Calculated properties

A (110) film of Sr2Sn2Bi (about 9 Å thick (on the ordered crystal's own axes), with In for the outermost Sn) was studied in HSE06, where its calculated band gap Eg equals 0.00 eV.

Within HSE06, neutral antisite tungsten on the hafnium sublattice (WHf) (site 1 of 2) in hafnium tungsten iridium oxide (Hf2WIrO8) (space group Cmm2) (24-atom cell, chemical potentials of the pure elements) (remark: doubtful: it includes the strain energy of another functional's geometry) is found to have a ΔEf of 6.42 eV.

The neutral nickel vacancy (VNi) in Sc2RuNi intermetallic (space group Fm-3m) (32-atom host supercell) was studied in PBEsol, where its D(E) averaged from about 0.4 eV below to about 0.4 eV above EF equals 0.479 states/eV per atom.

A 2D slab of yttrium iron fluoride (YFeF6) (space group C2/m) (2-layer) was studied in LDA, where its ionization potential equals 8.80 eV.

The neutral hafnium vacancy (VHf) (5-fold site) in HfS3SnTe (space group Cm) (24-atom host supercell) was studied in HSE06+D3(BJ), where its D(E) averaged from about 0.4 eV below to about 0.4 eV above EF equals 0.040 states/eV per atom.

Within PBEsol, AsBa3Be3H3P2 (space group R3) is found to have a transverse acoustic velocity vT in polycrystalline form of 3.165 km/s and a Debye temperature from elastic constants of 402.9 K.

Within PBEsol, La2ScGe2 (space group P4/mbm) is found to have a D(E) averaged from about 0.4 eV below to about 0.4 eV above EF of 0.847 states/eV per atom.

A 2D slab of MoNbSe2Te2 (space group Cm) (1-layer slab) was studied in rev-vdW-DF2, where its calculated band gap Eg equals 0.00 eV.

The (001) surface of Sr3SiO (space group Pnma) (3.5 Å film) was studied in HSE12s, where its ionization potential equals 2.51 eV.

the (010) Cu2SSe3SiZn surface (space group Cm) (thickness t = 15.4 Å) was studied in LDA, where its electron affinity (EA) equals 4.60 eV.

Within HSE06, the (11-20) surface plane of AgSnBi intermetallic (space group R-3m) (thickness t = 4.5 Å) (remark: doubtful: it includes the strain energy of another functional's geometry) is found to have a γ_surf of 0.48 J/m2.

The (10-10) surface of ScZr8 (space group P6/mmm) (14.9 Å film) was studied in LDA, where its WF equals 3.75 eV.

Within HSE06, substitutional bismuth on the tellurium site (BiTe) (next to 1 Be and 3 Zn) in beryllium mercury zinc telluride (Be2HgZnTe4) (space group P3m1) (site fraction 1/16) (remark: doubtful: it includes the strain energy of another functional's geometry) is found to have a ΔE_sub of 2.09 eV.

LiBaPO4 (space group Cc) was studied in HSE06, where its calculated width of the largest electronic gap close to EF equals 6.354 eV and its calculated E_LUMO − E_HOMO equals 6.354 eV.

Within r2SCAN+rVV10, Mo substituting for In (site 1 of 3) in In7Te10 (space group R32) (1 in 14) (remark: doubtful: a missing or small moment may come from starting with too little spin, or none) is found to have a ΔE_sub of 3.40 eV.

Within PBEsol, the neutral cerium vacancy (VCe) (20-fold site) in cerium nickel boride (CeNiB4) (space group I4/mmm) (24-atom host supercell) is found to have a D(E) averaged from about 0.4 eV below to about 0.4 eV above EF of 0.740 states/eV per atom.